DFT results

Q: What does SevenNet-l3i5 (machine-learned potential) give for Al2PtNi in P4/mmm, No. 123 (+0.8% strain applied along the [001] axis) (remark: doubtful: it relaxed to a cell whose proportions differ from the given one's by over 8%; without LO-TO splitting)?
A: The highest zone-center phonon frequency is 338 cm-1.